At the DFT-HSE06 level, tetragonal Nb14WFe (P4/mmm) shows an average DOS within approximately ±0.4 eV of the Fermi level of 0.938 states/eV per atom.
According to optB86b-vdW, Mg_Ta in L12 TaCo3 (Pm-3m) (1 in 8) has an average DOS within approximately ±0.4 eV of the Fermi level of 1.251 states/eV per atom.
At the DFT-PBEsol level, NbAgIn (Cmcm) shows an average DOS within approximately ±0.4 eV of the Fermi level of 0.939 states/eV per atom.
At the OFR2 level, N_i[0] in tetragonal V5Mo4 (I4/mmm) (27-atom cell) shows an average DOS within approximately ±0.4 eV of the Fermi level of 0.800 states/eV per atom.
At the r2SCAN+D3(BJ) level, Mo2VSe5Te (Cm) shows an average DOS within approximately ±0.4 eV of the Fermi level of 0.218 states/eV per atom, a spin polarisation in the vicinity of the Fermi level of -24.24 % and a highest spin moment of any atom of 0.906 Bohr magnetons.
At the DFT-r2SCAN level, Se_P in cubic YFe4P12 (Im-3) (8.33% Se) (remark: doubtful: the average over energy may be far from the value at the Fermi level itself, and can even change the other way) shows an average DOS within approximately ±0.4 eV of the Fermi level of 0.082 states/eV per atom.
At the DFT-PBEsol level, Co substituting for Al (site 2 of 2) in Al4Zr2C5 (C2/m) (1 in 12) (remark: doubtful: it relaxed to a cell whose proportions differ from the given one's by over 8%) shows an average DOS within approximately ±0.4 eV of the Fermi level of 0.228 states/eV per atom, a spin polarisation in the vicinity of the Fermi level of 9.89 %, a cell spin magnetic moment of 0.603 Bohr magnetons and a highest spin moment of any atom of 0.435 Bohr magnetons.
According to DFT-r2SCAN, Ba_Sr in tetragonal SrScAs (I4/mmm) (1 in 10) has an average DOS within approximately ±0.4 eV of the Fermi level of 0.979 states/eV per atom.
According to vdW-DF-cx, a neutral Co-on-Ta antisite in TaIrCoAl (P4mm) (32-atom cell) has an average DOS within approximately ±0.4 eV of the Fermi level of 0.634 states/eV per atom.
At the DFT (LDA) level, Co4Se5S3 (R3) shows an average DOS within approximately ±0.4 eV of the Fermi level of 0.743 states/eV per atom.
At the HSE12 level, As substituting for Bi in Zr6CuBi2 (P31m) (1 in 6) shows an average DOS within approximately ±0.4 eV of the Fermi level of 0.520 states/eV per atom.
At the EV93 level, Co_Nb in tetragonal NbRh (P4/mmm) (1 in 16) shows an average DOS within approximately ±0.4 eV of the Fermi level of 0.824 states/eV per atom.
At the rMS-RPBEl level, monoclinic Pd2Hf3Si4 (C2/m) shows an average DOS within approximately ±0.4 eV of the Fermi level of 0.360 states/eV per atom.
According to r2SCAN+rVV10, orthorhombic Sc3Cu2Ga9 (Immm) has an average DOS within approximately ±0.4 eV of the Fermi level of 0.323 states/eV per atom.
At the DFT-r2SCAN level, Mn_Cu in hexagonal Cu3Sn (P63/mmc) (8.33% Mn) shows an average DOS within approximately ±0.4 eV of the Fermi level of 0.273 states/eV per atom, a spin polarisation in the vicinity of the Fermi level of -5.24 %, a cell spin magnetic moment of 3.795 Bohr magnetons and a highest spin moment of any atom of 3.839 Bohr magnetons.
According to OFR2, Ru_Ir[0] (next to 12 Ir) in cubic RuIr7 (Fm-3m) (32-atom cell) has an average DOS within approximately ±0.4 eV of the Fermi level of 0.963 states/eV per atom.
According to DFT (LDA), D022 vanadium trialuminide has an average DOS within approximately ±0.4 eV of the Fermi level of 0.307 states/eV per atom.
According to DFT-PBEsol, In substituting for Ge in Ta2V2GeSi (P4mm) (1 in 4) has an average DOS within approximately ±0.4 eV of the Fermi level of 0.534 states/eV per atom.
According to DFT-HSE06, MgV5Ru6 (Immm) has an average DOS within approximately ±0.4 eV of the Fermi level of 0.793 states/eV per atom.
At the DFT (LDA) level, Ta3NbCo8 (P-4m2) shows an average DOS within approximately ±0.4 eV of the Fermi level of 1.551 states/eV per atom, a spin polarisation in the vicinity of the Fermi level of -4.88 % and a highest spin moment of any atom of 0.181 Bohr magnetons.
At the DFT-PBEsol level, trigonal Co2AuCu3Sn6 (P312) shows an average DOS within approximately ±0.4 eV of the Fermi level of 0.519 states/eV per atom.
At the DFT (LDA) level, Cd_Al in hexagonal Ti6AlAs2 (P-62m) (25% Cd) shows an average DOS within approximately ±0.4 eV of the Fermi level of 0.778 states/eV per atom.
At the DFT (LDA) level, Hf_Ta in 1T-tantalum(IV) sulfide (P-3m1) (1 in 9) shows an average DOS within approximately ±0.4 eV of the Fermi level of 0.454 states/eV per atom.
At the DFT-r2SCAN level, a neutral Nb vacancy in NbWO4 (I41md) (36-atom cell) shows an average DOS within approximately ±0.4 eV of the Fermi level of 0.306 states/eV per atom.
At the DFT-HSE06 level, W_Hf in tetragonal HfCoGe2 (P4/nmm) (1 in 8) shows an average DOS within approximately ±0.4 eV of the Fermi level of 0.324 states/eV per atom.
According to DFT-HSE06, a neutral Al-on-In antisite in Hf9In2Al (P4/mmm) (24-atom cell) has an average DOS within approximately ±0.4 eV of the Fermi level of 0.668 states/eV per atom.
According to r2SCAN+rVV10, Pt_Sc in trigonal discandium carbide (P-3m1) (1 in 18) has an average DOS within approximately ±0.4 eV of the Fermi level of 0.595 states/eV per atom.
According to DFT (LDA), D019 MoCo3 has an average DOS within approximately ±0.4 eV of the Fermi level of 0.958 states/eV per atom and a highest spin moment of any atom of 0.002 Bohr magnetons.
At the DFT-PBEsol level, Ge_Sb in tetragonal Au2In2SnSb (P-4m2) (1 in 4) shows an average DOS within approximately ±0.4 eV of the Fermi level of 0.414 states/eV per atom.
At the r2SCAN+rVV10 level, Co substituting for Ni (site 3 of 3) in Pt4PdNi3Ge8 (Cm) (1 in 6) shows an average DOS within approximately ±0.4 eV of the Fermi level of 0.280 states/eV per atom.
At the DFT-r2SCAN level, orthorhombic Hf3FeN (Cmcm) shows an average DOS within approximately ±0.4 eV of the Fermi level of 0.562 states/eV per atom.
At the DFT-PBEsol level, Al_In (site 2 of 2) in tetragonal Ti4AuIn3 (P4/mmm) (1 in 12) shows an average DOS within approximately ±0.4 eV of the Fermi level of 0.938 states/eV per atom.